DFT results

[MS-PBEl] face-centered cubic Ag, (111) biaxial strain, ε = -1.5% (remark: doubtful: the k-mesh, or the interpolation on it, may be too coarse): energy relative to the unstrained cell = 4.506 meV/atom, mean in-plane stress, positive in tension = -3.175 GPa
[DFT-PBEsol] Ni3Pd3InSn (Pm), +2% biaxial strain in the (010) plane, other dimensions held: density of states within about 0.2 eV of the Fermi level = 0.796 states/eV per atom, energy relative to the unstrained cell = 12.71 meV/atom, mean in-plane stress, positive in tension = 6.920 GPa
[mBEEF] ScAgSe2 (#164): hole mass (harmonic mean over directions) = 0.331 m_e
[vdW-DF2] antiperovskite Sr3SnO (#221): bulk modulus = 43 GPa